When an O atom (bonded to 2 In and 1 Zn; 3.14 Å from the defect) at an O vacancy with one H 4.1 Å away (charge +1; as H on metal; the missing O was bonded to 2 Ga and 1 Zn; the metals nearest to the vacant site are Zn at 2.0 Å, Ga at 2.5 Å, Ga at 3.3 Å, In at 3.6 Å and In at 3.7 Å) in amorphous InGaZnO4 of low density (4.75 g/cm³) is calculated with LAK on r2SCAN geometries (remark: such values missed their lab check; a learned potential made the glass; includes a lasting rearrangement of the glass), the nuclear quadrupole coupling constant C_Q of ¹⁷O is 5.48 MHz.
When an O atom (bonded to 1 In and 3 Zn; 3.15 Å from the defect) at interstitial H (charge +1; as a hydroxyl; nearest metals Zn at 2.5 Å, Zn at 2.5 Å, Zn at 2.5 Å, In at 2.7 Å and In at 2.8 Å) in In-Zn-O in the amorphous phase (In:Zn at. ratio 1:1) is calculated with HSE06 on r2SCAN geometries (remark: such values missed their lab check; a learned potential made the glass; includes a lasting rearrangement of the glass), the nuclear quadrupole coupling constant C_Q of ¹⁷O is -2.14 MHz.
We ran r2SCAN meta-GGA on an O atom (bonded to 1 In and 2 Ga; 2.19 Å from the defect) at interstitial H (charge +1; as a hydroxyl; nearest metals Ga at 2.5 Å, In at 2.6 Å, Ga at 2.6 Å, In at 2.6 Å and Ga at 2.7 Å) in amorphous In-Ga oxide (In:Ga = 1:5) (remark: such values missed their lab check; a learned potential made the glass) and found that its nuclear quadrupole coupling constant C_Q of ¹⁷O is 4.90 MHz and its EFG asymmetry parameter η is 0.72.
We ran LAK on r2SCAN geometries on an O atom (bonded to 2 In and 1 Ga; 3.49 Å from the defect) at an O vacancy (charge +2; the missing O was bonded to 1 In and 2 Ga; nearest metals In at 1.8 Å, Ga at 2.2 Å, Ga at 2.5 Å, In at 3.2 Å and Ga at 3.5 Å) in amorphous In-Ga-Zn oxide (In:Ga:Zn = 1:4:1) (remark: such values missed their lab check; a learned potential made the glass; includes a lasting rearrangement of the glass) and found that its nuclear quadrupole coupling constant C_Q of ¹⁷O is 4.81 MHz.
We ran HSE06 on r2SCAN geometries on an O atom (bonded to 1 Ga and 2 Zn; 3.74 Å from the defect) at an O vacancy (charge 0; the missing O was bonded to 2 Ga and 1 Zn; nearest metals Ga at 1.5 Å, Ga at 1.6 Å, Zn at 1.6 Å, Zn at 3.7 Å and Ga at 3.8 Å) in Ga-Zn-O in the amorphous phase (Ga:Zn at. ratio 2:1) (remark: such values missed their lab check; a learned potential made the glass) and found that its nuclear quadrupole coupling constant C_Q of ¹⁷O is 6.61 MHz.
We ran HSE06 on r2SCAN geometries on an O atom (bonded to 4 Zn; 4.00 Å from the defect) at two interstitial H from a split H2 (charge 0; as one H on metal and a hydroxyl; the metals nearest to either H are Zn at 1.6 Å, Zn at 2.3 Å, Zn at 2.4 Å, Zn at 2.4 Å and Zn at 2.6 Å) in In-Zn-O in the amorphous phase (In:Zn at. ratio 1:3) (remark: such values missed their lab check; a learned potential made the glass) and found that its nuclear quadrupole coupling constant C_Q of ¹⁷O is -1.86 MHz.
We ran r2SCAN meta-GGA on an O atom (bonded to 1 In and 2 Ga; to 2 In and 2 Ga without the defect; 3.68 Å from the defect) at an O vacancy (charge 0; the missing O was bonded to 2 In and 2 Zn; nearest metals Zn at 1.4 Å, Zn at 1.5 Å, In at 2.4 Å, In at 2.6 Å and Zn at 3.6 Å) in amorphous phase of In-Ga-Zn-O with 3:1:1 cation stoichiometry (remark: such values missed their lab check; a learned potential made the glass) and found that its nuclear quadrupole coupling constant C_Q of ¹⁷O is 4.68 MHz and its EFG asymmetry parameter η is 0.26.
When an O atom (bonded to 4 Zn; 3.90 Å from the defect) at interstitial H (charge +1; as a hydroxyl; nearest metals Zn at 2.4 Å, Zn at 2.4 Å, Zn at 2.6 Å, Zn at 2.6 Å and In at 2.7 Å) in In-Zn-O in the amorphous phase (In:Zn at. ratio 1:5) is calculated with LAK on r2SCAN geometries (remark: such values missed their lab check; a learned potential made the glass), the nuclear quadrupole coupling constant C_Q of ¹⁷O is -1.09 MHz.